Calculated properties

According to r2SCAN, NdTaO4 [P21/c] has a hydrostatic bulk modulus of 150 GPa.

According to r2SCAN+rVV10, HfTiS4 [P2/m] has a hydrostatic bulk modulus of 31.4 GPa.

According to r2SCAN+rVV10, ZrCl3 [P63/mcm] has a hydrostatic bulk modulus of 14.1 GPa.

According to r2SCAN, BaW2O4(PO4)2 [P21/c] has a hydrostatic bulk modulus of 61.7 GPa.

According to r2SCAN, SrNiRhSi2 [I-4m2] has a hydrostatic bulk modulus of 71.6 GPa.

According to r2SCAN, ZnSiO3 [Ibam] has a hydrostatic bulk modulus of 32.3 GPa. Measurements on ZnSiO3 (ilmenite) find a bulk modulus of 216 GPa (K' assumed 4, static compression XRD).

According to r2SCAN, PbB5O7F3 [Cmc21] has a hydrostatic bulk modulus of 32.7 GPa.

At the r2SCAN level, LuYSi2O7 [C2] shows a hydrostatic bulk modulus of 149 GPa.